Computed values

Calculations on ZrSn4S8Se2 (space group P3m1, No. 156) with optB88-vdW (remark: doubtful: it includes the strain energy of another functional's geometry) yield a formation energy of -0.74 eV atom⁻¹.
With DFT-LDA, we obtain for a sheet of GeBi2STe3 (+3% uniaxial strain in its plane, at right angles to a shortest lattice vector) an average nearest-neighbor distance ⟨dNN⟩ of 2.887 Å, a z_max − z_min of the atomic positions of 10.38 Å, a shortest Ge nearest-neighbour distance of 2.779 Å, a maximum distance from Ge to its first-shell neighbors of 3.026 Å and a lateral strain ε_lat (in-plane) of -0.680 %.